Calculated properties

1. Na2La2Ag(BO3)3 [Ima2, #46]: r2SCAN ΔG_O* − ΔG_OH* 0.90 eV, OH* binding free energy ΔG_OH 2.05 eV, absolute deviation of ΔG_O − ΔG_OH from 1.6 eV 0.70 eV
2. LAMOX [P-1, #2]: r2SCAN+U ΔG_O* − ΔG_OH* 2.45 eV, OH* binding free energy ΔG_OH 2.12 eV, absolute deviation of ΔG_O − ΔG_OH from 1.6 eV 0.85 eV